gallium aluminum sulfide GaAlS3 in C2/m, (010) facet, slab thickness = 7.2 Å by PW91 -> IP 5.21 eV
gallium aluminum antimonide GaAlSb2 in R3m, (11-20) facet, slab thickness = 8.7 Å by HSE06@PBE -> IP 4.94 eV